| Compound | Space group | Case | Theory | Remark | Equilibrium activation energy for diffusion by the V vacancy mechanism, relative to its most stable site (V-rich limit) [eV] | Equilibrium activation energy for diffusion by the V vacancy mechanism, relative to its most stable site (N-rich limit) [eV] |
|---|---|---|---|---|---|---|
| V2N | P-31m | Al dissolved, chemical potentials bounded by the elemental phases or spontaneous vacancy formation, competing compounds not considered | PBEsol on r2SCAN geometries | the same calculation in r2SCAN missed its lab check | 5.58 | 3.89 |